First-principles data

Calculations on cleavage through a sheet of Y on Ga sites in the (10-10) plane of GaN (P63mc) (wurtzite structure, 1.51 Y per nm² or 1 per 4 primitive cells of the plane, neutral cell, cut between atomic planes 1.84 Å apart, with Ga and N outermost on both sides) with PBEsol on rescaled r2SCAN geometries (remark: not checked against measurements) yield a change in unrelaxed cleavage energy per Y atom with respect to the pristine crystal of -0.84 eV, an ideal cleavage strength (rigid separation, estimated at the opening where the r2SCAN stress peaks) of 34.0 GPa and a relative change in peak traction compared with the pure crystal, estimated at the r2SCAN peak opening of -5.7 %.